Relaxed structures from a DFT study of Fe on In's site at the P core of the 90° Shockley partial in InP (F-43m)

They can include metastable forms and reference structures, such as a clean host or a free molecule. Learned potentials proposed many of the starting structures, and made any amorphous part.

The defect in the dipole's cell (FeIn287P288, net moment 5 μB), relaxed in r2SCAN:
576
Lattice="20.4103 -20.5032 0.021 22.9027 20.5032 -0.0398 0 0 16.707" pbc="T T T"
P 11.418 -10.668 0.021
In 8.952 -6.365 0.016
P 30.782 -3.876 0.005
P 37.685 -3.93 -0.004
P 8.851 -3.81 0.014
In 3.962 -2.978 0.005
In 18.932 -2.984 -0.003
P 19.365 -0.45 -0.008
In 1.105 0.427 0.001
In 8.183 0.408 0.033
P 36.877 2.935 -0.009
P 22.072 2.991 -0.01
In 17.376 3.903 -0.005
In 24.488 3.865 -0.013
P 17.439 6.447 0.005
P 24.599 6.42 -0.006
P 31.885 6.353 0.037
In 19.83 7.283 -0.004
In 27.02 7.263 0
In 34.307 7.251 -0.008
P 19.838 9.835 0.004
P 27.053 9.824 -0.006
In 15.032 10.628 0.029
In 22.234 10.693 -0.009
In 29.473 10.684 0.007
P 29.44 13.247 -0.015
P 22.177 13.251 -0.016
In 17.368 14.025 -0.014
In 24.583 14.104 -0.022
In 19.632 17.492 -0.034
P 3.529 -0.441 0.064
In 31.866 3.772 0.108
P 14.977 13.176 0.072
In 14.544 0.599 0.195
In 33.181 -3.094 0.286
P 33.929 -0.622 0.899
In 12.054 0.6 1.461
P 36.001 -0.631 1.74
P 12.755 -3.716 1.928
In 12.676 -6.294 2.03
P 30.053 -0.507 2.003
In 25.39 0.443 1.99
In 40.844 0.448 2.037
P 11.423 3.043 2.011
In 6.753 3.895 2.03
In 13.781 3.955 2.042
In 9.062 7.281 2.029
In 23.22 17.509 2.048
P 22.836 20.056 2.045
P 17.622 -17.507 2.087
In 20.034 -16.648 2.093
P 19.912 -14.094 2.092
P 27.08 -14.061 2.066
In 15.032 -13.264 2.097
In 22.32 -13.241 2.09
P 15.039 -10.684 2.092
P 22.287 -10.684 2.087
P 29.446 -10.681 2.077
In 31.855 -9.896 2.084
In 10.217 -9.762 2.115
In 17.468 -9.821 2.093
In 24.687 -9.823 2.088
P 31.835 -7.358 2.077
P 17.527 -7.254 2.097
P 24.727 -7.267 2.085
P 10.234 -7.175 2.102
In 19.956 -6.404 2.088
In 27.127 -6.426 2.082
P 27.23 -3.867 2.076
P 5.22 -3.816 2.105
P 20.105 -3.843 2.095
In 36.51 -3.144 2.101
In 22.53 -2.969 2.078
In 29.625 -3.049 2.091
In 7.644 -2.913 2.14
In 15.282 -2.922 2.059
P 15.906 -0.434 2.118
P 22.95 -0.429 2.057
In 4.78 0.43 2.13
In 18.28 0.428 2.108
P 4.389 2.976 2.07
P 18.505 2.985 2.084
P 25.711 2.99 2.061
In 35.544 3.721 2.078
In 28.167 3.816 2.069
In 20.898 3.855 2.084
P 35.509 6.319 2.068
P 21.002 6.413 2.087
P 28.246 6.385 2.08
P 13.83 6.492 2.072
In 30.678 7.237 2.129
In 16.239 7.267 2.091
In 23.403 7.28 2.085
P 16.236 9.813 2.113
P 23.434 9.84 2.083
P 30.708 9.819 2.095
In 18.628 10.664 2.091
In 25.846 10.696 2.082
P 18.567 13.217 2.087
P 25.807 13.258 2.072
In 20.957 14.084 2.073
In 28.225 14.127 2.077
P 20.832 16.641 2.056
In 34.216 -6.544 2.22
P 33.034 2.881 2.248
P 7.234 -0.375 2.252
P 34.164 -4.005 2.407
In 32.352 0.413 2.649
P 12.318 -0.414 3.853
In 28.834 0.42 4.038
In 37.083 0.427 3.99
In 11.645 -2.88 4.087
P 26.449 -0.442 4.13
P 39.561 -0.438 4.055
In 1.13 0.432 4.15
P 14.915 2.987 4.119
P 36.848 2.971 4.148
P 7.872 3.105 4.141
In 39.288 3.84 4.129
In 10.263 3.939 4.111
P 10.253 6.481 4.119
P 24.432 16.647 4.141
In 19.634 17.525 4.132
P 21.225 -17.52 4.18
In 23.626 -16.661 4.182
P 16.277 -14.104 4.179
P 23.505 -14.107 4.178
In 25.9 -13.252 4.172
In 18.698 -13.245 4.178
P 11.424 -10.678 4.194
P 18.679 -10.685 4.177
P 25.853 -10.7 4.174
In 28.25 -9.875 4.17
In 13.838 -9.764 4.172
In 21.093 -9.831 4.176
P 21.147 -7.272 4.175
P 28.249 -7.333 4.176
P 13.868 -7.18 4.151
In 30.659 -6.596 4.189
In 16.321 -6.362 4.183
In 23.552 -6.404 4.172
In 9.031 -6.235 4.193
P 30.643 -4.073 4.167
P 37.699 -3.904 4.203
P 16.437 -3.798 4.19
P 23.691 -3.848 4.167
P 9.065 -3.629 4.198
In 3.935 -2.991 4.183
In 18.905 -2.965 4.179
In 26.095 -2.988 4.162
P 3.534 -0.448 4.173
P 19.366 -0.433 4.235
In 14.713 0.411 4.193
In 21.796 0.435 4.177
P 29.36 2.941 4.183
P 22.089 2.987 4.165
In 17.307 3.835 4.162
In 24.506 3.855 4.154
P 17.401 6.395 4.18
P 24.617 6.417 4.164
P 31.881 6.35 4.242
In 34.312 7.238 4.163
In 12.648 7.293 4.168
In 19.797 7.252 4.173
In 27.037 7.275 4.166
P 12.634 9.834 4.174
P 19.82 9.809 4.177
P 27.081 9.845 4.164
In 15.044 10.615 4.212
In 22.216 10.678 4.171
In 29.502 10.731 4.174
P 22.161 13.235 4.163
P 29.509 13.313 4.158
In 17.384 14.043 4.189
In 24.567 14.091 4.157
In 31.852 3.771 4.331
P 15.016 13.154 4.266
In 8.357 0.587 4.381
In 32.929 -3.128 4.486
P 32.255 -0.639 5.127
In 10.843 0.59 5.652
P 30.177 -0.641 5.95
P 36.122 -0.502 6.135
In 40.816 0.432 6.146
In 29.587 -3.136 6.245
In 25.364 0.457 6.248
P 11.429 3.041 6.176
In 20.888 3.841 6.248
In 28.134 3.845 6.248
In 13.815 3.87 6.225
P 13.824 6.431 6.247
In 9.063 7.276 6.221
P 25.798 13.24 6.242
In 28.214 14.104 6.239
P 20.828 16.652 6.225
In 23.217 17.521 6.227
P 22.845 20.071 6.193
P 17.598 -17.518 6.261
In 20.018 -16.661 6.266
P 19.902 -14.103 6.27
P 27.08 -14.067 6.274
In 22.312 -13.251 6.268
In 15.074 -13.22 6.268
P 15.056 -10.653 6.256
P 22.278 -10.692 6.268
P 29.447 -10.681 6.261
In 31.849 -9.874 6.291
In 10.219 -9.765 6.281
In 17.484 -9.811 6.265
In 24.677 -9.831 6.26
P 17.54 -7.251 6.258
P 24.713 -7.277 6.265
P 31.834 -7.335 6.318
P 10.234 -7.178 6.278
In 27.115 -6.453 6.27
In 19.967 -6.403 6.266
In 12.675 -6.297 6.263
P 27.194 -3.899 6.263
P 5.199 -3.846 6.262
P 20.113 -3.847 6.257
P 12.743 -3.713 6.269
In 36.502 -3.05 6.275
In 22.536 -2.978 6.26
In 7.611 -2.92 6.264
In 15.25 -2.907 6.299
P 6.989 -0.433 6.316
P 22.958 -0.439 6.263
In 4.62 0.423 6.297
In 18.121 0.434 6.307
P 4.379 2.982 6.257
P 18.482 2.98 6.254
P 25.693 3.001 6.254
In 35.638 3.845 6.278
In 6.754 3.886 6.257
P 20.997 6.402 6.257
P 28.236 6.407 6.264
P 35.558 6.405 6.254
In 16.223 7.249 6.272
In 23.401 7.266 6.25
In 30.665 7.265 6.307
P 16.232 9.8 6.302
P 23.431 9.827 6.254
P 30.703 9.838 6.27
In 18.626 10.65 6.268
In 25.843 10.68 6.251
P 18.574 13.202 6.275
In 20.957 14.092 6.251
In 34.227 -6.533 6.372
P 15.659 -0.369 6.415
P 33.219 2.939 6.431
P 34.188 -3.988 6.485
In 33.843 0.464 6.821
P 10.572 -0.434 8.029
In 29.136 0.415 8.201
In 37.359 0.404 8.168
In 25.894 -13.201 8.346
P 25.873 -10.652 8.35
In 28.276 -9.82 8.347
P 13.898 -7.227 8.327
In 16.339 -6.392 8.349
P 16.487 -3.838 8.344
In 18.932 -2.984 8.35
In 26.113 -2.965 8.349
In 11.27 -2.901 8.259
P 39.743 -0.455 8.279
P 19.365 -0.45 8.344
P 26.647 -0.436 8.263
In 21.768 0.442 8.328
P 36.878 2.936 8.346
P 7.931 2.984 8.323
P 22.072 2.991 8.342
P 29.395 2.961 8.316
P 14.999 3.113 8.334
In 10.291 3.898 8.275
In 17.375 3.903 8.348
In 24.488 3.865 8.339
In 39.292 3.855 8.324
P 10.251 6.446 8.303
P 24.599 6.42 8.346
In 12.644 7.271 8.337
In 19.83 7.283 8.348
In 34.308 7.252 8.346
P 27.054 9.824 8.347
In 22.234 10.693 8.343
P 29.44 13.247 8.337
P 22.177 13.251 8.338
In 24.583 14.104 8.331
P 24.452 16.66 8.314
In 19.632 17.491 8.322
P 21.216 -17.521 8.356
In 23.614 -16.658 8.361
P 16.282 -14.089 8.361
P 23.51 -14.099 8.357
In 18.704 -13.235 8.361
P 11.419 -10.667 8.375
P 18.68 -10.673 8.359
In 13.845 -9.797 8.352
In 21.097 -9.821 8.358
P 21.156 -7.26 8.362
P 28.307 -7.267 8.361
In 8.952 -6.365 8.368
In 23.571 -6.399 8.365
In 30.709 -6.444 8.423
P 30.782 -3.876 8.372
P 37.685 -3.93 8.354
P 8.851 -3.81 8.367
P 23.705 -3.837 8.353
In 3.962 -2.978 8.359
P 3.529 -0.441 8.42
In 1.104 0.427 8.355
In 8.183 0.408 8.388
P 17.439 6.446 8.357
P 31.885 6.356 8.392
In 27.021 7.263 8.352
P 12.629 9.82 8.361
P 19.838 9.834 8.356
In 15.031 10.631 8.39
In 29.473 10.684 8.36
In 17.365 14.024 8.361
In 14.544 0.599 8.548
In 31.867 3.776 8.467
P 14.971 13.179 8.463
In 33.181 -3.09 8.639
P 33.931 -0.62 9.251
In 12.054 0.598 9.815
P 36.003 -0.631 10.094
P 12.754 -3.716 10.281
In 25.388 0.445 10.344
P 17.624 -17.506 10.442
In 20.036 -16.646 10.447
P 19.916 -14.091 10.446
P 27.083 -14.055 10.419
In 22.323 -13.238 10.445
P 15.039 -10.685 10.446
P 22.294 -10.68 10.443
P 29.447 -10.673 10.432
In 17.467 -9.821 10.448
In 24.694 -9.818 10.445
In 19.951 -6.403 10.446
In 12.675 -6.295 10.383
P 27.236 -3.87 10.437
P 20.102 -3.842 10.45
In 22.526 -2.967 10.434
In 15.282 -2.924 10.411
P 30.059 -0.531 10.369
P 22.948 -0.426 10.411
In 40.845 0.449 10.392
P 4.391 2.979 10.423
P 11.423 3.042 10.366
P 18.506 2.985 10.435
P 25.709 2.992 10.415
In 35.544 3.72 10.433
In 28.164 3.819 10.427
In 6.754 3.9 10.385
In 13.783 3.947 10.399
In 20.898 3.855 10.436
P 35.508 6.318 10.422
P 21.004 6.412 10.438
P 28.244 6.387 10.435
P 13.837 6.482 10.435
In 9.065 7.288 10.385
In 16.243 7.265 10.446
In 23.404 7.28 10.437
P 23.435 9.839 10.435
P 30.707 9.82 10.449
In 18.631 10.661 10.447
In 25.847 10.697 10.434
P 18.576 13.214 10.449
P 25.809 13.258 10.424
In 20.963 14.085 10.429
In 28.227 14.127 10.429
P 20.834 16.642 10.41
In 23.222 17.511 10.402
P 22.837 20.058 10.4
In 15.031 -13.264 10.451
In 10.216 -9.762 10.469
In 31.841 -9.846 10.465
P 17.523 -7.254 10.452
P 24.756 -7.263 10.453
P 10.233 -7.175 10.455
In 27.167 -6.43 10.472
P 5.221 -3.816 10.459
In 29.643 -3.083 10.481
In 36.506 -3.145 10.458
In 7.645 -2.913 10.494
P 15.906 -0.436 10.469
In 4.781 0.432 10.484
In 18.279 0.427 10.46
In 30.677 7.238 10.484
P 16.241 9.81 10.469
P 31.742 -7.295 10.602
In 34.166 -6.547 10.599
P 7.234 -0.375 10.606
P 33.034 2.875 10.604
P 34.157 -4.006 10.761
In 32.354 0.404 11.006
P 12.319 -0.416 12.207
In 37.081 0.426 12.343
In 11.645 -2.881 12.441
P 39.56 -0.438 12.408
In 28.831 0.416 12.387
P 21.232 -17.513 12.533
In 23.634 -16.65 12.536
P 16.277 -14.103 12.533
P 23.519 -14.093 12.532
In 18.699 -13.245 12.532
In 25.916 -13.23 12.525
P 11.422 -10.68 12.548
P 18.68 -10.684 12.531
P 25.883 -10.671 12.528
In 13.836 -9.765 12.525
In 21.095 -9.829 12.53
In 28.281 -9.819 12.523
P 21.149 -7.27 12.528
P 28.435 -7.265 12.531
P 13.864 -7.181 12.505
In 16.315 -6.362 12.536
In 23.556 -6.404 12.526
In 9.031 -6.235 12.547
P 30.643 -4.237 12.523
P 16.433 -3.798 12.543
P 23.689 -3.847 12.52
In 3.937 -2.99 12.537
In 18.901 -2.963 12.532
In 26.093 -2.988 12.515
P 3.535 -0.447 12.527
P 26.445 -0.441 12.483
In 1.133 0.438 12.504
In 14.715 0.405 12.546
In 21.793 0.438 12.53
P 29.358 2.936 12.537
P 14.92 2.979 12.472
P 22.087 2.989 12.518
P 36.849 2.969 12.502
P 7.873 3.107 12.494
In 17.309 3.832 12.516
In 39.288 3.84 12.483
In 10.264 3.941 12.464
In 24.504 3.856 12.508
P 17.406 6.392 12.533
P 24.616 6.419 12.518
P 10.254 6.483 12.473
In 19.801 7.25 12.526
In 34.31 7.236 12.517
In 12.648 7.297 12.521
In 27.036 7.278 12.519
P 12.636 9.836 12.527
P 19.825 9.806 12.53
P 27.08 9.848 12.518
In 22.22 10.677 12.524
In 29.502 10.732 12.528
P 22.169 13.235 12.516
P 29.509 13.314 12.512
In 17.38 14.042 12.541
In 24.573 14.092 12.51
P 24.435 16.648 12.495
In 19.634 17.526 12.486
Fe 30.666 -6.563 12.551
P 37.699 -3.906 12.556
P 9.065 -3.629 12.552
P 19.363 -0.432 12.588
P 31.88 6.348 12.596
In 15.046 10.615 12.565
P 15.012 13.153 12.619
In 8.357 0.589 12.735
In 31.849 3.768 12.683
In 32.899 -3.171 12.839
P 32.247 -0.673 13.473
In 10.843 0.59 14.005
P 30.168 -0.672 14.288
P 31.758 -7.27 14.506
P 36.12 -0.506 14.487
In 40.816 0.433 14.499
P 11.43 3.04 14.528
P 22.846 20.074 14.545
P 17.6 -17.517 14.614
In 20.019 -16.659 14.619
P 19.905 -14.101 14.622
P 27.083 -14.061 14.627
In 15.071 -13.223 14.621
In 22.315 -13.249 14.62
P 15.054 -10.656 14.609
P 22.284 -10.689 14.619
P 29.45 -10.673 14.613
In 10.218 -9.766 14.634
In 17.482 -9.812 14.617
In 24.683 -9.828 14.61
In 31.838 -9.824 14.617
P 17.535 -7.252 14.61
P 24.74 -7.275 14.605
P 10.232 -7.179 14.632
In 27.153 -6.462 14.587
In 19.961 -6.403 14.615
In 12.674 -6.297 14.617
P 27.194 -3.907 14.609
P 5.2 -3.845 14.616
P 20.108 -3.847 14.609
P 12.742 -3.713 14.623
In 29.597 -3.175 14.568
In 36.497 -3.055 14.625
In 22.531 -2.976 14.61
In 7.612 -2.92 14.617
P 22.955 -0.437 14.616
In 4.622 0.426 14.649
In 25.36 0.459 14.599
P 4.381 2.985 14.61
P 18.483 2.979 14.609
P 25.69 3.003 14.607
In 20.889 3.841 14.603
In 28.13 3.849 14.598
In 35.632 3.838 14.631
In 6.755 3.891 14.609
In 13.818 3.864 14.576
P 13.831 6.422 14.591
P 20.998 6.402 14.612
P 28.234 6.409 14.616
P 35.555 6.4 14.607
In 16.227 7.247 14.623
In 9.066 7.284 14.572
In 23.402 7.267 14.605
P 23.432 9.827 14.609
P 30.702 9.838 14.623
In 18.63 10.647 14.619
In 25.844 10.681 14.606
P 18.584 13.199 14.618
P 25.8 13.241 14.597
In 20.964 14.093 14.601
In 28.216 14.105 14.594
P 20.83 16.653 14.578
In 23.219 17.523 14.579
In 34.184 -6.541 14.705
In 15.249 -2.908 14.654
P 6.989 -0.433 14.668
In 18.121 0.434 14.662
In 30.664 7.264 14.66
P 16.237 9.796 14.651
P 34.183 -3.995 14.838
P 15.659 -0.371 14.77
P 33.214 2.923 14.779
In 33.836 0.444 15.167
P 10.573 -0.433 16.382
In 29.13 0.414 16.536
In 37.355 0.402 16.521
In 11.271 -2.901 16.614
P 39.741 -0.455 16.632
P 26.643 -0.438 16.612
In 10.291 3.898 16.627
P 21.216 -17.522 16.71
In 23.614 -16.658 16.714
P 16.281 -14.09 16.713
P 23.51 -14.099 16.71
In 18.703 -13.236 16.713
In 25.894 -13.201 16.7
P 18.679 -10.674 16.71
P 25.873 -10.653 16.703
In 13.845 -9.798 16.705
In 21.096 -9.821 16.707
In 28.277 -9.821 16.699
P 21.155 -7.26 16.704
P 28.308 -7.268 16.704
P 13.898 -7.228 16.681
In 16.339 -6.392 16.704
In 23.57 -6.4 16.697
In 30.711 -6.445 16.686
P 16.486 -3.838 16.699
P 23.702 -3.838 16.7
In 26.11 -2.967 16.693
In 21.768 0.442 16.683
P 7.931 2.984 16.675
P 29.394 2.96 16.66
P 14.999 3.113 16.688
In 39.291 3.854 16.676
P 10.251 6.446 16.653
In 12.645 7.271 16.667
P 12.631 9.82 16.671
P 24.452 16.66 16.667
